First-principles data

unimolecular rate theory on ωB97M(2)//PBE0-D3(BJ) run on gaseous W((CH3)3CN)2(N(CH3)2)2, 10 Pa in 100 Pa of N2 (remark: the same calculation in ωB97M-V missed its lab check on main-group rates) finished: common logarithm of the upper bound to the total one-step unimolecular thermal decomposition rate in s⁻¹ at 100 °C = -16.7, common logarithm of the upper bound to the total one-step unimolecular thermal decomposition rate in s⁻¹ at 200 °C = -10.2, common logarithm of the upper bound to the total one-step unimolecular thermal decomposition rate in s⁻¹ at 300 °C = -5.3, common logarithm of the upper bound to the total one-step unimolecular thermal decomposition rate in s⁻¹ at 400 °C = -1.8, temperature giving an upper bound of 0.01 s⁻¹ on the total first-order rate constant for one-step unimolecular decomposition = 395 °C
unimolecular rate theory on ωB97M-V//PBE0-D3(BJ) run on gaseous TaBr5, 10 Pa in 100 Pa of N2 (remark: this method missed its lab check on main-group rates) finished: common logarithm of the upper bound to the total one-step unimolecular thermal decomposition rate in s⁻¹ at 100 °C = -17.5, common logarithm of the upper bound to the total one-step unimolecular thermal decomposition rate in s⁻¹ at 200 °C = -10.3, common logarithm of the upper bound to the total one-step unimolecular thermal decomposition rate in s⁻¹ at 300 °C = -5.7, common logarithm of the upper bound to the total one-step unimolecular thermal decomposition rate in s⁻¹ at 400 °C = -2.6, temperature giving an upper bound of 0.01 s⁻¹ on the total first-order rate constant for one-step unimolecular decomposition = 430 °C
unimolecular rate theory on ωB97M-V//PBE0-D3(BJ) run on gaseous AlCl, 10 Pa in 100 Pa of N2 (remark: this method missed its lab check on main-group rates) finished: common logarithm of the upper bound to the total one-step unimolecular thermal decomposition rate in s⁻¹ at 100 °C = -64.8, common logarithm of the upper bound to the total one-step unimolecular thermal decomposition rate in s⁻¹ at 200 °C = -49.7, common logarithm of the upper bound to the total one-step unimolecular thermal decomposition rate in s⁻¹ at 300 °C = -39.8, common logarithm of the upper bound to the total one-step unimolecular thermal decomposition rate in s⁻¹ at 400 °C = -32.9
unimolecular rate theory on ωB97M(2)//PBE0-D3(BJ) run on gaseous Sc(Me-amd)Cp2, 10 Pa in 100 Pa of N2, Me-amd: N,N'-dimethylacetamidinate (remark: the same calculation in ωB97M-V missed its lab check on main-group rates; faster routes may be missing) finished: common logarithm of the upper bound to the total one-step unimolecular thermal decomposition rate in s⁻¹ at 100 °C = -22.2, common logarithm of the upper bound to the total one-step unimolecular thermal decomposition rate in s⁻¹ at 200 °C = -14.4, common logarithm of the upper bound to the total one-step unimolecular thermal decomposition rate in s⁻¹ at 300 °C = -9.6, common logarithm of the upper bound to the total one-step unimolecular thermal decomposition rate in s⁻¹ at 400 °C = -6.1, temperature giving an upper bound of 0.01 s⁻¹ on the total first-order rate constant for one-step unimolecular decomposition = 575 °C
unimolecular rate theory on ωB97M-V//PBE0-D3(BJ) run on gaseous BH2OCH(CH2N(CH3)2)(CH3), 10 Pa in 100 Pa of N2 (remark: this method missed its lab check on main-group rates; faster routes may be missing) finished: common logarithm of the upper bound to the total one-step unimolecular thermal decomposition rate in s⁻¹ at 100 °C = -22.2, common logarithm of the upper bound to the total one-step unimolecular thermal decomposition rate in s⁻¹ at 200 °C = -13.4, common logarithm of the upper bound to the total one-step unimolecular thermal decomposition rate in s⁻¹ at 300 °C = -7.5, common logarithm of the upper bound to the total one-step unimolecular thermal decomposition rate in s⁻¹ at 400 °C = -3.4, temperature giving an upper bound of 0.01 s⁻¹ on the total first-order rate constant for one-step unimolecular decomposition = 445 °C
unimolecular rate theory on CCSD(T)//PBE0-D3(BJ) run on gaseous CH3CH(CH3)NCHCHO, 10 Pa in 100 Pa of N2 (remark: the same calculation in ωB97M-V missed its lab check on main-group rates; faster routes may be missing) finished: common logarithm of the upper bound to the total one-step unimolecular thermal decomposition rate in s⁻¹ at 100 °C = -22.6, common logarithm of the upper bound to the total one-step unimolecular thermal decomposition rate in s⁻¹ at 200 °C = -13.7, common logarithm of the upper bound to the total one-step unimolecular thermal decomposition rate in s⁻¹ at 300 °C = -8.0, common logarithm of the upper bound to the total one-step unimolecular thermal decomposition rate in s⁻¹ at 400 °C = -3.9, temperature giving an upper bound of 0.01 s⁻¹ on the total first-order rate constant for one-step unimolecular decomposition = 460 °C
unimolecular rate theory on ωB97M-V//PBE0-D3(BJ) run on gaseous ZnBr2, 10 Pa in 100 Pa of N2 (remark: this method missed its lab check on main-group rates) finished: common logarithm of the upper bound to the total one-step unimolecular thermal decomposition rate in s⁻¹ at 100 °C = -39.3, common logarithm of the upper bound to the total one-step unimolecular thermal decomposition rate in s⁻¹ at 200 °C = -28.7, common logarithm of the upper bound to the total one-step unimolecular thermal decomposition rate in s⁻¹ at 300 °C = -21.9, common logarithm of the upper bound to the total one-step unimolecular thermal decomposition rate in s⁻¹ at 400 °C = -17.1
unimolecular rate theory on CCSD(T)//PBE0-D3(BJ) run on gaseous CH4, 10 Pa in 100 Pa of N2 (remark: the same calculation in ωB97M-V missed its lab check on main-group rates) finished: common logarithm of the upper bound to the total one-step unimolecular thermal decomposition rate in s⁻¹ at 100 °C = -47.7, common logarithm of the upper bound to the total one-step unimolecular thermal decomposition rate in s⁻¹ at 200 °C = -34.9, common logarithm of the upper bound to the total one-step unimolecular thermal decomposition rate in s⁻¹ at 300 °C = -26.6, common logarithm of the upper bound to the total one-step unimolecular thermal decomposition rate in s⁻¹ at 400 °C = -20.8
unimolecular rate theory on ωB97M(2)//PBE0-D3(BJ) run on gaseous NiCp(NO), 10 Pa in 100 Pa of N2 (remark: the same calculation in ωB97M-V missed its lab check on main-group rates) finished: common logarithm of the upper bound to the total one-step unimolecular thermal decomposition rate in s⁻¹ at 100 °C = -27.9, common logarithm of the upper bound to the total one-step unimolecular thermal decomposition rate in s⁻¹ at 200 °C = -17.8, common logarithm of the upper bound to the total one-step unimolecular thermal decomposition rate in s⁻¹ at 300 °C = -11.3, common logarithm of the upper bound to the total one-step unimolecular thermal decomposition rate in s⁻¹ at 400 °C = -6.7, temperature giving an upper bound of 0.01 s⁻¹ on the total first-order rate constant for one-step unimolecular decomposition = 545 °C
unimolecular rate theory on r²SCAN-D4//PBE0-D3(BJ) run on gaseous MeCpH, 10 Pa in 100 Pa of N2, MeCpH: 1-methylcyclopentadiene (remark: the same calculation in ωB97M-V missed its lab check on main-group rates; faster routes may be missing) finished: common logarithm of the upper bound to the total one-step unimolecular thermal decomposition rate in s⁻¹ at 100 °C = -27.1, common logarithm of the upper bound to the total one-step unimolecular thermal decomposition rate in s⁻¹ at 200 °C = -17.7, common logarithm of the upper bound to the total one-step unimolecular thermal decomposition rate in s⁻¹ at 300 °C = -11.6, common logarithm of the upper bound to the total one-step unimolecular thermal decomposition rate in s⁻¹ at 400 °C = -7.3, temperature giving an upper bound of 0.01 s⁻¹ on the total first-order rate constant for one-step unimolecular decomposition = 585 °C
unimolecular rate theory on ωB97M-V//PBE0-D3(BJ) run on gaseous CH2CHCHO, 10 Pa in 100 Pa of N2 (remark: this method missed its lab check on main-group rates; faster routes may be missing) finished: common logarithm of the upper bound to the total one-step unimolecular thermal decomposition rate in s⁻¹ at 100 °C = -34.5, common logarithm of the upper bound to the total one-step unimolecular thermal decomposition rate in s⁻¹ at 200 °C = -23.6, common logarithm of the upper bound to the total one-step unimolecular thermal decomposition rate in s⁻¹ at 300 °C = -16.5, common logarithm of the upper bound to the total one-step unimolecular thermal decomposition rate in s⁻¹ at 400 °C = -11.5, temperature giving an upper bound of 0.01 s⁻¹ on the total first-order rate constant for one-step unimolecular decomposition = 770 °C
unimolecular rate theory on r²SCAN-D4//PBE0-D3(BJ) run on gaseous WO2, 10 Pa in 100 Pa of N2 (remark: the same calculation in ωB97M-V missed its lab check on main-group rates; spin-orbit coupling is treated only roughly; a ground state's spin is unsure) finished: common logarithm of the upper bound to the total one-step unimolecular thermal decomposition rate in s⁻¹ at 100 °C = -88.4, common logarithm of the upper bound to the total one-step unimolecular thermal decomposition rate in s⁻¹ at 200 °C = -67.7, common logarithm of the upper bound to the total one-step unimolecular thermal decomposition rate in s⁻¹ at 300 °C = -54.2, common logarithm of the upper bound to the total one-step unimolecular thermal decomposition rate in s⁻¹ at 400 °C = -44.7